Simulation summary

Formula, Case, Method, Remark, Net p spin on the atom (in its PAW sphere) [electrons]
m-hafnia, "pair made of a substitutional C impurity at the O site and a substitutional C impurity at the O site, charge +1, spin 1/2, on the O site with 3 Hf at a mean 2.08 Å and the O site with 3 Hf at a mean 2.08 Å, about C1 symmetry, nucleus: O with 4 Hf at 2.15 to 2.26 Å, 2.98 Å from the atom with the most spin", HSE, -, 0.013
α-quartz silica, "substitutional Ge impurity at the Si site, charge -1, spin 1/2, about C1 symmetry, nucleus: O with 2 Si at 1.61 Å, 3.43 Å from the atom with the most spin", HSE, "a lower, rearranged state exists", 0.003
alpha-aluminum oxide, "pair made of a substitutional F impurity at the O site and an Al-site vacancy, charge 0, spin 1, about C1 symmetry, nucleus: O with 4 Al at 1.86 to 2.07 Å, 2.29 Å from the atom with the most spin", HSE, -, 0.124